r2SCAN gives Ca2HfTiSb4 (P2/m) a N(E) within ~0.2 eV of EF of 0.245 states/eV per atom.